Simulation summary

intermetallic Hf4Fe2Sn5 (space group P2/m) was studied in r²SCAN, where its Hf 5d projected DOS at the Fermi level (states/eV per Hf atom) equals 0.41, its Fe 3d projected DOS at the Fermi level (states/eV per Fe atom) equals 0.56, its Sn 5s projected DOS at the Fermi level (states/eV per Sn atom) equals 0.049 and its Sn 5p projected DOS at the Fermi level (states/eV per Sn atom) equals 0.23.